An O atom (bonded to 2 Ga and 1 Zn; 3.44 Å from the defect) at an O vacancy holding two H (charge +2; as one H on metal and a hydroxyl; the missing O was bonded to 2 In, 1 Ga and 1 Zn; nearest metals Ga at 1.7 Å, Zn at 2.2 Å, In at 2.3 Å, In at 2.3 Å and In at 3.7 Å) in amorphous InGaZnO4 (cooled at 270 K/ps) was studied in LAK on r2SCAN geometries (remark: such values missed their lab check; a learned potential made the glass), where its ¹⁷O quadrupolar coupling constant C_Q equals 5.03 MHz.